DFT results

According to r²SCAN+D3(BJ), BiCl in C2/m has a ⟨d⟩ from the Cl site to its 2 NNs of 2.778 angstrom. At the PBE+D3(BJ) level, CuTe2Cl in No. 14 shows a ⟨d⟩ from the Cl site to its 2 NNs of 2.348 angstrom. At the PBE+D3(BJ) level, InNbP2Cl2 in P2/m shows a ⟨d⟩ from the Cl site to its 2 NNs of 2.513 angstrom.